Q: What does PET-OMAD-S (machine-learned potential) give for monoclinic ordered Zn₀.₅Cd₀.₅Te₀.₂₅Se₀.₅S₀.₂₅ (P2)?
A: The bulk modulus is 55 GPa.

Q: What does PET-OMAD-S (machine-learned potential) give for tetragonal PbCdSe₂ (P4/mmm)?
A: The bulk modulus is 56 GPa.

Q: What does PET-OMat-S (machine-learned potential) give for monoclinic NiTiHf₂Si₄ (Pm)?
A: The bulk modulus is 113 GPa.

Task: estimate the EAM (force field) result for Fe5CoPt2Ni2 (Pmm2).
Answer: bulk modulus 160 GPa